First-principles data

SrTiO3 (perovskite, 8 f.u. cell, 2 Bi in place of Sr, 2 Sc in place of Ti), single SQS, relaxed to zero stress; r2SCAN+rVV10 (remark: not checked against measurements); energy with respect to 0.75 SrTiO3 + 0.25 BiScO3 in their perovskite phases: 84.8 meV per formula unit